Task: estimate the r²SCAN result for Co2NiGe2 (Pmma).
Answer: density 8.71 g/cm³, energy above competing phases 29 meV/atom, cohesive energy 4.49 eV/atom and states at Fermi level 0.46 per eV per atom

Task: estimate the r²SCAN result for the (112) surface of Sc2CoIn8 (P4/mmm) (no spin).
Answer: work function 4.10 eV

Q: What does r2SCAN+U give for Li2TiV2O6 (C2/m, #12)?
A: The net magnetic moment is 0.00 μB per atom.

Q: What does isotropic Eliashberg theory in r2SCAN give for B2 MgRh?
A: The superconducting temperature by isotropic Eliashberg theory in r2SCAN, with any correction for spin-orbit coupling is 0.0 K.

Q: What does r2SCAN+rVV10 give for Bi4Se3S3 (R3m, #160)?
A: The density is 7.05 g/cm³, the energy above competing phases is 9 meV/atom and the cohesive energy is 3.19 eV/atom.

Task: estimate the r²SCAN result for Nb2Ni5 (Ibam, #72).
Answer: mean ε2 of the transitions between bands from 800 to 2500 nm 51.2, mean absorption of a small sphere in water from 700 to 1350 nm 3.1 μm² per μm³ and mean absorption of a small sphere in water from 400 to 700 nm 9.0 μm² per μm³

Task: estimate the r2SCAN+rVV10 result for GaSiO3 (P-31m, #162).
Answer: formation energy -2.51 eV per atom

Q: What does r2SCAN+rVV10 give for Mg2CdZn2Te5 (I-4m2)?
A: The bulk modulus is 44 GPa.

Task: estimate the HSE result for In2SiO5 (I41/amd, #141).
Answer: calculated least direct gap 4.04 eV

Q: What does Boltzmann equation in r2SCAN, with H's mass set to 16 give for Li3AlH6 (R-3, #148) (temperature: 300, mass of: H, mass: 16.0)?
A: The mean lattice thermal conductivity at 300 K by the Boltzmann equation in r2SCAN, with one element's mass changed is 3.23 W/(m K), the lattice thermal conductivity in its best direction at 300 K by the Boltzmann equation in r2SCAN, with one element's mass changed is 3.38 W/(m K), the lattice thermal conductivity in its worst direction at 300 K by the Boltzmann equation in r2SCAN, with one element's mass changed is 3.15 W/(m K), the ratio of the best direction's lattice thermal conductivity to the worst's at 300 K by the Boltzmann equation in r2SCAN, with one element's mass changed is 1.07, the mean lattice thermal conductivity with one isotope of each element at 300 K by the Boltzmann equation in r2SCAN, with one element's mass changed is 3.23 W/(m K) and the mean width of the phonons, as a share of their frequency, at 300 K by the Boltzmann equation in r2SCAN, with one element's mass changed is 5.70 %.

Task: estimate the r²SCAN result for Mg2Ga5 (I4/mmm, #139).
Answer: resistivity at 300 K 16.6 μΩ cm

Q: What does r²SCAN give for ThSiO4 (I41/amd)?
A: The lattice thermal conductivity in its best direction at 300 K by the Boltzmann equation in r2SCAN is 17.77 W/(m K).

Q: What does derived from Eliashberg theory (on r2SCAN's linear response, with PBEsol's spin-orbit correction) give for MgHf3N4 (Pm-3m, #221)?
A: The depairing current density without defects is 17.8 MA/cm².

Q: What does r²SCAN give for BiSc(PO4)2(310) (I-4m2, #119)?
A: The surface energy is 0.65 J/m².

Q: What does r²SCAN give for Hf4C3 (C2/m, #12) (wavelength: 633, thickness: 10)?
A: The yellowness b* is 2, the chroma C* is 2, the share of sunlight that a flat surface absorbs is 53 %, the transmittance of daylight through a film 10 nm thick is 35 %, the width of the hyperbolic range of photon energy is 0.00 eV and the contrast of the reflectance between polarisations at 633 nm is 7 points.

Q: What does r2SCAN+rVV10 give for Cs2ZnZrSe4 (Fddd, #70)?
A: The lattice thermal conductivity in its best direction at 300 K by the Boltzmann equation in r2SCAN is 1.40 W/(m K).